Calculated properties

When NaTlAu2Te2 (P-3m1) is calculated with GGA-PBEsol, the lowest ω_opt(Γ) (< 0 if imaginary) is 10.28 1/cm.
We ran HSE on tetragonal Rh2PdAl (I4/mmm) and found that its N(E) within ~0.2 eV of EF is 0.868 states/eV per atom and its mean Fermi speed is 3.091 10⁵ m/s.
When cubic AcSCl (F-43m) (-0.5% biaxial strain in the (111) plane) is calculated with HSE12 (remark: without LO-TO splitting), the top zone-centre optical mode is 224 1/cm.
We ran r²SCAN on orthorhombic W2TiCr3 (Amm2) and found that its density is 11.64 g cm⁻³, its mean distance to the closest neighbouring atom is 2.563 angstrom, its a is 4.245 angstrom, its cell length b is 4.243 angstrom, its lattice parameter c is 9.051 angstrom and its average Ti-site bond length (14 nearest neighbors) is 2.780 angstrom.